Computed values

crystal & method & remark & result & measured \\
\hline
β-Ga$_{2}$O$_{3}$/β-AlGaO$_{3}$ interface, strained to β-Al$_{0.5}$Ga$_{1.5}$O$_{3}$ (001) & a dielectric-dependent hybrid+SOC & - & barrier height for electrons going from β-Ga$_{2}$O$_{3}$ to β-AlGaO$_{3}$ 0.944 eV; computed bandgap of β-Ga$_{2}$O$_{3}$ 5.15 eV; computed bandgap of β-AlGaO$_{3}$ 6.19 eV & - \\
Zr(10$\bar{1}$0) [P6$_{3}$/mmc] on CaO(100) [Fm$\bar{3}$m] & r2SCAN+rVV10 & this method failed a lab check: work of separation & ideal work of separation (W$_{sep}$) 1.53 J/m² & - \\
Zn$_{2}$PN$_{3}$(100) [Cmc2$_{1}$] on C(110) [Fd$\bar{3}$m] & r2SCAN+rVV10 & - & shortest interatomic distance across the interface 1.45 Å & - \\
Y$_{4}$C$_{5}$(100) [Pbam] on SrO(100) [Fm$\bar{3}$m] & r2SCAN+rVV10 & - & shortest interatomic distance across the interface 2.24 Å; interfacial dipole 2.74 eV & - \\
R-3m PdCoO2(01-15) on Fm-3m CaS(100) & r2SCAN+rVV10 & - & shortest interatomic distance across the interface 2.38 Å; interfacial dipole 0.679 eV & - \\
LiCl(100) [Fm$\bar{3}$m] on OsAl$_{2}$(001) [I4/mmm] & r2SCAN+rVV10 & - & ideal work of separation (W$_{sep}$) 0.319 J/m²; shortest interatomic distance across the interface 2.86 Å; interfacial dipole -0.338 eV & - \\
NaCl(100) [Fm$\bar{3}$m] on Si(110) [Fd$\bar{3}$m], lattice match 3 & r2SCAN+rVV10 & - & ideal work of separation (W$_{sep}$) 0.160 J/m²; shortest interatomic distance across the interface 3.29 Å; interfacial dipole -0.353 eV & - \\
Fm-3m LiCl(100) on Pnma LaAsTe(001) & r2SCAN+rVV10 & - & ideal work of separation (W$_{sep}$) 0.612 J/m²; shortest interatomic distance across the interface 2.66 Å; interfacial dipole -0.282 eV & - \\
interface between Cr(110) and Mg$_{2}$SiO$_{4}$(100) & r2SCAN+rVV10 & this method failed a lab check: a work of adhesion's change between two substrates & separation work 1.22 J/m²; effective work of adhesion min(W$_{sep}$, 2γ_metal) 1.22 J/m²; contact angle θ 128 degrees & - \\
γ-magnesium orthogermanate & r2SCAN & - & rigidity modulus 109 GPa; Young's modulus 271 GPa & shear modulus 110 GPa (spinel, single crystal, 298 K) \\
In$_{0.3125}$Ga$_{0.6875}$As$_{0.1875}$Sb$_{0.8125}$/In$_{0.3125}$Al$_{0.6875}$As$_{0.625}$Sb$_{0.375}$ interface, strained to GaSb (001) & HSE06+SOC & - & barrier height for electrons going from In$_{0.3125}$Ga$_{0.6875}$As$_{0.1875}$Sb$_{0.8125}$ to In$_{0.3125}$Al$_{0.6875}$As$_{0.625}$Sb$_{0.375}$ 0.388 eV; barrier height for holes going from In$_{0.3125}$Ga$_{0.6875}$As$_{0.1875}$Sb$_{0.8125}$ to In$_{0.3125}$Al$_{0.6875}$As$_{0.625}$Sb$_{0.375}$ 0.502 eV; computed bandgap of In$_{0.3125}$Ga$_{0.6875}$As$_{0.1875}$Sb$_{0.8125}$ 0.292 eV; computed bandgap of In$_{0.3125}$Al$_{0.6875}$As$_{0.625}$Sb$_{0.375}$ 1.18 eV & - \\
SmRh(111) [Pm$\bar{3}$m] on AlSb(111)B [F$\bar{4}$3m], lattice match 2 & r2SCAN+rVV10 & - & shortest interatomic distance across the interface 2.37 Å; interfacial dipole -1.42 eV & - \\
CrO$_{2}$(101) [P4$_{2}$/mnm] on WB$_{2}$(0001) [P6$_{3}$/mmc] & r2SCAN+rVV10 & - & ideal work of separation (W$_{sep}$) 4.11 J/m²; shortest interatomic distance across the interface 1.99 Å; ΔΦ (CrO$_{2}$ relative to WB$_{2}$) 1.02 eV & - \\
Pt in Cu at 550 K & r2SCAN & - & free energy of grain boundary segregation -0.174 eV; E$_{seg}$ at the most stable site -0.396 eV; volume misfit of the solute atom 4.86 Å^3 & - \\
P-62m Pt2Ge(10-10) on Fm-3m BaO(100) & r2SCAN+rVV10 with HSE06 band edges & this method failed a lab check: a barrier's change between two metals on one substrate & n-type Schottky barrier 1.51 eV; p-type Schottky barrier 1.72 eV & - \\
Mo(110) on ZnO(11−20) (wurtzite structure) & r2SCAN+rVV10 & this method failed a lab check: a work of adhesion's change between two substrates & separation work 2.41 J/m²; effective work of adhesion min(W$_{sep}$, 2γ_metal) 2.41 J/m²; contact angle θ 107 degrees & - \\